r²SCAN run on Ti5O2 in #15 finished: E_f = -1.72 eV/atom
r²SCAN run on CuHf2Ge2 in #12 finished: B0 = 149 GPa
r2SCAN, from the Fermi surface run on TaTi2Ge2 in #127 finished: ⟨ħω_p⟩ = 3.34 eV
r2SCAN+rVV10 run on GaCd2AgSe4 in #8 finished: E_f = -0.57 eV/atom